Computed values

[revM06] LiBa2AgP2 (space group P-6m2): calculated minimum direct energy gap = 2.523 eV